With DFT (r2SCAN), we obtain for the (10-10) surface of ZnS in P63mc (wurtzite structure, 19.8 Å slab, relaxed in the 1×1 cell, cut between atomic planes 2.20 Å apart, with Zn and S outermost on both sides, for the outermost S atom) a vertical shift from the bulk lattice site (positive towards the vacuum) of 0.13 Å, an in-plane displacement from the bulk position of 0.11 Å, a partial charge from Bader analysis of -0.88 e and a minimum S-Zn distance of 2.201 Å.